First-principles data

Hf₂TaWC₃ (space group R3m, rhombohedral), niobium dopant on a tantalum site, 1 in every 4 substituted; DFT-PBE; ΔE_sub 0.12 eV
FeB-type TiSi (100) surface (space group Pnma, orthorhombic), 9.8 Å thick; DFT-r2SCAN; E_vac − E_F 2.91 eV
MnAlGe, (001) film, about 12 Å thick, with In for the outermost Al; DFT-PBEsol; E_vac − E_F 4.63 eV
TiMo (100) surface (space group Cmmm, orthorhombic), 11.1 Å thick; PW91 (remark: doubtful: it includes the strain energy of another functional's geometry); surface formation energy 2.43 J/m²
In3AsSb2 (space group Imm2), (010) surface, 6.8 Å film; MACE-MPA-0 (machine-learned potential); surface formation energy 0.38 J/m²
Sc₄InN₅ (space group R3̄m, rhombohedral); PET-OMat-S (machine-learned potential); single-crystal elastic constant C44 106.3 GPa; Voigt-Reuss-Hill Poisson ratio ν_VRH 0.227
wurtzite MgTe (112̄0) surface (space group P6₃mc, hexagonal), 6.8 Å thick; r2SCAN+rVV10; electron affinity 2.82 eV
cubic Sc2O3 (space group Ia-3), neutral Sc interstitial, 40-atom cell; RPBE; highest spin magnetic moment among all atomic sites 0.252 μB